crystal	space group	theory	remark	formation energy from the elements [eV atom⁻¹]
CoAl2	P-3m1, No. 164	SevenNet-0 (machine-learned potential)	-	-0.28
PbSrZr2O6	P4/mmm	SevenNet-l3i5 (machine-learned potential)	-	-2.78
Y2In3N5	R-3m	PBE	doubtful: it includes the strain energy of another functional's geometry	-0.68
HfTiCl8	P2, No. 3	PBE+D3(BJ)	-	-1.80
Zr3TiS4Se4	P3m1, No. 156	PBE	doubtful: it includes the strain energy of another functional's geometry	-1.42
ScBN2	R32, No. 155	rev-vdW-DF2	-	-1.15
CuAu-ordered Ga2SbAs	P-4m2	PBEsol	-	-0.19
GeSiS4	I-4, No. 82	WC	-	-0.50
LaZrNO2	I212121	PBEsol	-	-2.88
Ti3MoSi4	Pmmm, No. 47	r2SCAN	-	-0.42
YAlN2	R-3m, No. 166	PBEsol	-	-1.42
BiPb2NbO6	Amm2, No. 38	PBEsol	-	-1.71